DFT results

Crystal, Space group, Theory, Shear modulus [GPa], Young's modulus [GPa], lab value
holmium orthoferrite (HoFeO3), -, r²SCAN+U, 93, 240, -
YMn4In4Al4, #139, r2SCAN meta-GGA, 52, 128, -
Ag2HgSnTeS3, #8, r2SCAN meta-GGA, 14, 37, -
Ba8AuN4, R-3m, r²SCAN+rVV10, 10, 27, -
MgRuSn4, #140, GGA-PBEsol, 55, 135, -
CuSn2Sb3, Cc, r2SCAN meta-GGA, 24, 62, -
Ba3Sc2F12, #127, r2SCAN meta-GGA, 30, 77, -
Ti6InBi, #38, r2SCAN meta-GGA, 41, 107, -
HfRhSi, #62, r2SCAN meta-GGA, 108, 276, -
SrPd3P2, C2/m, r2SCAN meta-GGA, 46, 123, -
Sc4Bi3Se, #166, r2SCAN meta-GGA, 40, 100, -
SrCa(O2)2, #5, r2SCAN meta-GGA, 39, 102, -
Ni8Ru, #139, r²SCAN+rVV10, 111, 287, -
In2V2O7, Fd-3m, r2SCAN meta-GGA, 60, 165, -
Rb4MgF6, R-3c, r²SCAN+rVV10, 19, 48, -
Li4Mn3O8, R-3m, r²SCAN+U, 61, 155, -
Ca2LaFe2GaO8, #6, r2SCAN meta-GGA, 67, 176, -
Nd2Cu2Hg, P4/mbm, r2SCAN meta-GGA, 19, 52, -
LiY4Al3, #139, r2SCAN meta-GGA, 38, 94, -
CaGeO3 (calcium metagermanate), #15, r2SCAN meta-GGA, 41, 108, "CaGeO3 (perovskite, Pnma): shear modulus = 109 GPa (isotropic aggregate value)"
BaZr(BO3)2, R-3c, r²SCAN+rVV10, 35, 94, -
Cs4BaI5, I4/m, r2SCAN meta-GGA, 4, 11, -
Cs2NiCl5, P4/mmm, r2SCAN meta-GGA, 9, 22, -
TbAg3Te3, #148, r²SCAN+rVV10, 17, 46, -